ZrCuAl<sub>4</sub> (I4/mmm), (1 1 2) facet
functional: r2SCAN
surface energy σ: 1.5 J m-2

SrBiGaTiO<sub>6</sub> (Pm), (0 1 0) facet
functional: r2SCAN
surface energy σ: 1.1 J m-2

CaBeSiO<sub>4</sub> (Cc)
functional: r2SCAN
formation energy from the elements: -3.2 eV/atom

MnGaO<sub>3</sub> (Pmma)
functional: HSE06
atomic volume: 11 Å^3/atom

NaAc<sub>3</sub>GeTe<sub>3</sub> (Pm-3m), (3 1 0) facet
functional: r2SCAN+rVV10
surface energy σ: 0.7 J m-2

HgCdAs2P2 (C2221)
functional: r2SCAN+rVV10
formation energy from the elements: -0.1 eV/atom

Mg<sub>2</sub>Ti<sub>3</sub>O<sub>8</sub> (P-1), no spin
functional: PBE0
formation energy from the elements: -3.1 eV/atom

ZnIn<sub>4</sub>P<sub>4</sub>Te (R3m)
functional: r2SCAN
net magnetization: 0.0 μB/atom

W<sub>3</sub>Al (Fm-3m)
functional: r2SCAN
bulk modulus B: 260 GPa

La<sub>5</sub>Zn<sub>2</sub>O<sub>2</sub> (Ima2)
functional: r2SCAN+rVV10
calculated electronic band gap: 0.0 eV

LiTiMoO<sub>4</sub> (P4<sub>1</sub>22)
functional: r2SCAN+U with independent particles and r2SCAN+U's gap
polarization anisotropy of the absorption onset: 0.05 eV
IPA optical dielectric constant: 5.14
linear absorption coefficient at a wavelength of 589 nm: 0.00 per μm
maximum theoretical power conversion efficiency (PCE) of a solar absorber layer 30 nm thick: 7.9 %

Cr<sub>4</sub>AlB<sub>4</sub> (Immm)
functional: r2SCAN
maximum local magnetic moment: 0.63 μ_B
spontaneous magnetization: 0.00 T
Fermi-level spin polarization magnitude: 0.00 %
magnetic energy difference ΔE = E<sub>other</sub> − E<sub>FM</sub> (lowest-energy other order): -5 meV per magnetic atom